At the r²SCAN+rVV10 level, GaBr2 [Pnna] shows an electron effective mass along b of 0.61 m_0, a me* along a of 0.66 m_0 and an effective electron mass in the c direction of 0.81 m_0.
According to r2SCAN, Co5ZnAl4 [P4/mmm] has an unscreened plasma frequency of 3.23 eV, an RMS Fermi velocity of 4.15 ×10⁵ m/s, a figure of merit ρ0λ of 21.2 ×10⁻¹⁶ Ω m², a min. plasma freq. of 2.64 eV, a maximum Drude plasma frequency of 3.49 eV and a resistivity × MFP along the best axis of 18.2 ×10⁻¹⁶ Ω m².